[r2SCAN meta-GGA] orthorhombic Co3Pt [No. 59]: Fermi-level DOS including spin-orbit effects = 0.56 per eV per atom, cohesive energy including spin-orbit coupling = 4.85 eV atom⁻¹
[r2SCAN+U] monoclinic Sr2MnTaO6 [No. 12]: mean atoms-in-molecules (AIM) charge on Sr = 1.63 e, mean atoms-in-molecules (AIM) charge on Mn = 1.87 e, mean atoms-in-molecules (AIM) charge on Ta = 2.96 e, mean atoms-in-molecules (AIM) charge on O = -1.35 e
[r2SCAN+rVV10 shifted to the HSE06 gap] tetragonal Sr8AuBi5 [No. 82]: calculated E_onset − E_g = 0.17 eV, direct absorption onset at α = 10 μm⁻¹ = 1.25 eV, α_direct at λ = 589 nm = 32 per μm, ideal solar cell efficiency for a 0.5 μm thick absorber with direct absorption only = 27.0 %
[r2SCAN meta-GGA] monoclinic EuAgP4O12 [No. 14]: P 3p orbital occupancy per atom = 1.1, VBM-referenced center of mass of the occupied P 3p partial DOS = -6.44 eV, O 2p orbital occupancy per atom = 4.9, VBM-referenced center of mass of the occupied O 2p partial DOS = -3.80 eV
[r2SCAN meta-GGA] tetragonal HfTiSb [No. 129]: density of states at the Fermi level = 0.60 per eV per atom
[r2SCAN shifted to the HSE06 gap] Ba2CuO2F2 [I4/mmm]: refractive index perpendicular to the c axis at 589 nm = 2.20, index of refraction along c at a wavelength of 589 nm = 1.76
[r2SCAN meta-GGA] BaAlSn [Pnma]: wavelength of the reflectance dip = 630 nm, reflectance at the dip = 43 %
[r2SCAN+U] monoclinic CoNb2(P2O7)3 [No. 14]: mean atoms-in-molecules (AIM) charge on Co = 1.56 e, mean atoms-in-molecules (AIM) charge on Nb = 3.04 e, mean atoms-in-molecules (AIM) charge on P = 3.91 e, mean atoms-in-molecules (AIM) charge on O = -1.48 e